hydroxylated anatase TiO<sub>2</sub> (001) facet with 4.7 singly coordinated OH groups per nm², surface Ti atom (bonded to 5 O, and to O of the adsorbate; 1.6 Å below the adsorbate-free surface's top heavy atom) beside intact adsorbed MeCHO, adsorption density 0.78 nm⁻² by r2SCAN+rVV10 (remark: the real surface's full reconstruction is left out; at best metastable, as a reacted form is lower) -> Ti-O bond length (min) 1.82 angstrom, maximum bond distance r<sub>max</sub>(Ti–O) 1.98 angstrom, titanium–oxygen bond distance to the adsorbate 2.30 angstrom